Simulation summary

LAK on r²SCAN geometries predicts that an O atom (bonded to 2 In and 1 Ga; 3.88 Å from the defect) at an O vacancy holding one H (charge +1; as H on metal; the missing O was bonded to 2 In and 1 Ga; nearest metals Ga at 1.9 Å, In at 2.4 Å, In at 2.9 Å, Zn at 3.3 Å and Zn at 4.0 Å) in amorphous InGaZnO4 of low density (4.75 g/cm³) (remark: such values missed their lab check; a learned potential made the glass) has a ¹⁷O quadrupole coupling constant (C_Q) of 2.97 MHz.